DFT results

With rev-vdW-DF2, we obtain for H(ads) on Mo(110) predosed with B to 23.2 atoms per nm² (slab area 1.12 × 10⁻¹⁴ cm² per cell) a shortest bond from adsorbate H to surface B of 1.21 Å.

With rev-vdW-DF2, we obtain for H(ads) on Rh(111) predosed with B to 23.8 atoms per nm² (slab area 1.01 × 10⁻¹⁴ cm² per cell) (remark: the surface itself rearranges; the layer rearranges into a lower form than its reference; the layer has a lower arrangement that the search missed) a shortest bond from adsorbate H to surface B of 1.21 Å.